Computed values

| crystal | space group | system | functional | remark | result |
|---|---|---|---|---|---|
| vacant O site in amorphous InGaZnO4 (3 K/ps quench) | - | 31 sampled sites that can trap electrons, Fermi level at the conduction band minimum | DFT-r2SCAN | a learned potential made the glass; not checked against measurements | fraction of sites with thermodynamically stable charge state +2 84 %; fraction of sites with thermodynamically stable charge state 0 16 % |
| the gas-phase dissociation Nb(O)H2⁺ (rearranged) → Nb(O)H + H⁺ | - | - | ωB97M-V//ωB97X-D3(BJ) | not checked against measurements; a ground state's spin is unsure | ΔE of dissociation at 0 K 8.52 eV |
| gas-phase reaction CoCp(CO)2 + Si(NH2)4 → Co(NH2)(CO)2 + Si(NH2)3(cyclo[CHCHCHCHCH]) | - | second reactant: a molecular model of an amino group; surface modeled: silicon nitride | r2SCAN-D4//ωB97X-D3(BJ) | not checked against measurements; the saddle lies below the separated products; another of the model's groups binds in the highest saddle, which may lie too low | enthalpy barrier at 298 K with respect to the free reactants on the singlet potential energy surface 179.6 kJ/mol |
| pristine tungsten (110) substrate | - | C atom (bonded to H, 2 C and Ru; one of 3 alike) of intact adsorbed (2,4-dimethylpentadienyl)(ethylcyclopentadienyl)ruthenium, coverage 0.88 per nm² | r2SCAN on r2SCAN+rVV10 geometries | partly dissociated, with a bond stretched by over 18% | Bader atomic charge q(C) in the electronic ground state -0.08 e; C Bader charge (core-hole state, incl. hole charge) -1.24 e; core-hole-induced increase in the adsorbate's Bader electron count (overestimates CT) 0.87; spread of initial-state C 1s binding-energy shifts over like sites (maximum minus minimum) 0.27 eV |
| monoclinic (P21/c) ZrO2 with Ba on 3.12% of the cation sites and compensating vacancies on 1.56% of the O sites | - | clamped to the polar phase's (001) plane at -2% biaxial strain, in its own lowest orientation, one quasi-random Zr31BaO63 cell | DFT-PBEsol | not checked against measurements | direction-averaged clamped-strain static permittivity 20.0; static ε^S_33 in the film frame, long axis along the normal and twofold axis in the plane 17.2; one third of the trace of the optical dielectric tensor 5.33; smallest eigenvalue of the static ε_r tensor at zero strain change 16.8; intermediate principal static dielectric constant (strain-clamped) 21.2; maximum principal value of the clamped static dielectric tensor (constant strain) 21.9 |
| hydrolysis of the Sn–O bond in the SnO2 cluster model Sn(OH)3-OSn(OH)3 by H2O in aqueous solution | - | 4 further explicit waters, in pure water, hydrolysis | ωB97M-V/SMD//B3LYP-D4 | this method missed its lab check; the metal has fewer neighbors than in many solids, so may react far more easily than its film; the metal may hold too few waters; ωB97M-V's barriers on metals are below measured ones; forms with a further bridge, which can be much lower, were left out | ΔG‡(25 °C, largest rise from reactants or any earlier minimum) 43.9 kJ/mol; common logarithm of the transition-state theory (TST) rate per bond per second in pure water at 25 °C 5.1 |
| fcc aluminum | - | vacancy-assisted diffusion of substitutional Cu on Al sites, path: the lowest for long-range travel | DFT-r2SCAN | a rival form or path lies close; the same calculation in PBEsol missed its lab check | activation volume for migration (positive when the barrier increases with pressure) 4.6 Å3; dE_m/dε for in-plane biaxial strain, (111) plane (ε > 0 in tension, min. over orientations) -52 meV/%; biaxial strain sensitivity of the activation energy for migration, (111) plane, tension positive, signed maximum over orientations -10 meV/%; min. dE_m/dε over orientations (uniaxial stress ∥ [100], tensile ε > 0) -39 meV/%; largest (most positive) strain coefficient of the migration energy among orientations, under uniaxial tension along [100] 6 meV/% |
| stack of α-In2Se3-type Ga2Se3 (fourfold side down), α-In2Se3-type Ga2Se3 (fourfold side up) and α-In2Se3-type Ga2Se3 (fourfold side up) (bottom to top) in AbBcA BaCcB CbAaC stacking | - | sites lettered from the bottom, anions in capitals | rev-vdW-DF2 | not checked against measurements; rough, as the gap is nearly or fully closed | binding energy per interface between layers 17.02 meV Å⁻²; out-of-plane potential difference (top minus bottom, in vacuum) 846.6 mV; out-of-plane 2D polarization (positive upward) 7.496 pC/m |
| wurtzite aluminum nitride | - | defect pair of Sc substituting for Al and interstitial H, charge -1, Cs symmetry, local vibrational mode: the 2nd highest of 3 | DFT-r2SCAN | - | harmonic frequency shift on replacing the defect's hydrogen with deuterium -432.0 cm^-1; harmonic isotopic frequency ratio ω_H/ω_D (D substituted for the H atom of the defect) 1.387 |
| Hf(N(CH3)2)(NH2)* on Hf/N-terminated HfN(100) | - | - | rev-vdW-DF2 | the program warned about an electronic state | nearest-neighbour Hf_ads–N_surf distance 2.06 Å; nearest-neighbor distance from adsorbate Hf to surface Hf 3.07 Å; nearest-neighbour N_ads–Hf_surf distance 2.34 Å; longest Hf-N bond length in the adsorbate 2.22 Å; d(C–N) in the adsorbate 1.47 Å |
| sapphire (alumina) | - | Mo substituting for Al, neutral, 3 unpaired electrons, 1e20 defects/cm³ | r2SCAN + T-matrix and Boltzmann transport | this method missed its lab check; leaves out scattering by the defect's spin or reorientation | mean phonon relaxation rate due to defect scattering at 2 THz 0.86 ns⁻¹; mean phonon relaxation rate due to defect scattering at 3 THz 5.5 ns⁻¹; mean phonon relaxation rate due to defect scattering at 4 THz 28 ns⁻¹; mean phonon relaxation rate due to defect scattering at 6 THz 220 ns⁻¹; mean phonon relaxation rate due to defect scattering at 8 THz 120 ns⁻¹; mean phonon relaxation rate due to defect scattering at 12 THz 120 ns⁻¹ |
| clean Ir(111) vs. amorphous HfO2 with 6.7 OH/nm² | - | initial uptake of MoO2Cl2 with no inhibitor, precursor at 10 Pa | transition-state theory on optB88-vdW//r2SCAN+rVV10 (no better than guessing on published processes) | r2SCAN+rVV10 missed its lab check on sticking probabilities; first steps on ideal surfaces, not a film's selectivity; one patch of a glass that a learned potential made; this approach missed its lab check on selectivity; uptake on Ir(111) may be too high | log10 of the uptake selectivity for Ir(111) over HfO2 (ratio of rates) at 250 °C -0.3 |
| tetragonal Ir5Mg2SiB2 | #127 | r2SCAN structure | r2SCAN with spin–orbit coupling | - | G/A (ballistic) across (001) 0.360 ×10¹⁵ S/m²; G/A (ballistic) across (100) 0.197 ×10¹⁵ S/m²; G/A (ballistic) across (110) 0.197 ×10¹⁵ S/m²; G/A (ballistic) across (101) 0.346 ×10¹⁵ S/m²; G/A (ballistic) across (111) 0.337 ×10¹⁵ S/m² |
| non-crystalline In-Zn oxide of metal composition In:Zn = 1:3 | - | O atom (neighbours Zn at 1.98 Å (which has 4 O), Zn at 2.00 Å (4 O), Zn at 2.06 Å (4 O), Zn at 2.09 Å (4 O)), defect-free, quenched sample 1 | LAK ΔSCF on r2SCAN geometries | not checked against measurements; a learned potential made the glass | O 1s binding energy relative to the average for oxygen in the defect-free film -0.10 eV |
| nitrogen-deficient layered hexagonal GaN (no buckling allowed) with Be at a cation fraction of 18.8% compensated by vacancies at 6.25% of the nitrogen positions | - | stress-free, one quasi-random Ga39Be9N45 cell | HSE06 on r2SCAN+rVV10 geometries | this method missed its lab check | calculated band-gap energy (counting any defect levels) 2.1 eV |
| gas-phase dissociative ionization e⁻ + SnMe3(OiPr) → SnMe3 + OiPr⁺ (rearranged) + 2 e⁻ | - | - | B2GP-PLYP-D3(BJ)//ωB97X-D3(BJ) | not checked against measurements | thermochemical onset at 0 K 9.23 eV |
| the reaction CH3OH* → CH2OH* + H* on Al/Ni-terminated NiAl(110) | - | - | r2SCAN+rVV10//rev-vdW-DF2 | not checked against measurements | reaction energy relative to isolated adsorbed species, without coadsorbate interactions 0.39 eV |
| nickelphosphide (trinickel phosphide) | - | r2SCAN structure | DFT-r2SCAN | - | ρ₀λ product along a (constant mean free path approximation) 24.3 ×10⁻¹⁶ Ω m²; (ρ₀λ)_c, constant mean free path 10.2 ×10⁻¹⁶ Ω m²; ρλ (constant λ, from direction-averaged σ) 16.7 ×10⁻¹⁶ Ω m² |
| the gas-phase ligand exchange CuCl + Al(C2H5)3 → Cu(C2H5) + Al(C2H5)2Cl | - | - | PBE0-D3(BJ)//ωB97X-D3(BJ) | not checked against measurements | 298 K enthalpy of the transition structure for elementary step 2 of 2 on the singlet PES relative to infinitely separated reactants -137.4 kJ/mol |
| Hacac on Mo(110) | - | Hacac: acetylacetone (enol) | r2SCAN+rVV10//rev-vdW-DF2 | the same calculation in rev-vdW-DF2 missed its lab check on binding energies | adsorption free energy in the harmonic approximation at 200 °C and 10 Pa -1.46 eV; adsorption free energy in the harmonic approximation at 300 °C and 10 Pa -1.13 eV; adsorption free energy in the harmonic approximation at 400 °C and 10 Pa -0.82 eV |
| (001) silicon with Hf0.5Zr0.5O2 over an interlayer of SiO2 | - | mean line of the regular Hf atoms inside the amorphous Hf0.5Zr0.5O2 in a stack | PBEsol ΔSCF on HSE06 geometries | one small model of the interface | difference of the Hf 4f binding energy from that of gaseous HfF4 (the solid's counted from the valence band maximum of Si, and the gas's from the vacuum level) -8.05 eV |
| interstitial Sn atom in fluorinated silicate glass (SiOF) containing 7% F | - | charge 0, mean over cells' lowest sites | DFT-r2SCAN | this method missed its lab check; the glass is a bond-switching model | d_NN of Sn 2.03 Å |
| F on O's site in amorphous In-Ga oxide (In:Ga = 1:1) | - | at an O site originally bonded to Ga at 1.82 Å, Ga at 2.01 Å, In at 2.16 Å, In at 2.20 Å | DFT-r2SCAN | a learned potential made the glass; not checked against measurements; one site in one model; in a larger cell the conduction band may take its electrons | E_CBM - E(+1/-1) -1.11 eV |
| AbA-BcB-CbC-stacked 3-layer MoS2 | - | sites lettered from the bottom, anions in capitals | HSE06 on r2SCAN+rVV10 geometries | not checked against measurements | difference in mean electrostatic potential at the atomic sites (layer 2 minus layer 1, counted from the bottom) -43.9 mV; difference in mean electrostatic potential at the atomic sites (layer 3 minus layer 2, counted from the bottom) -7.1 mV |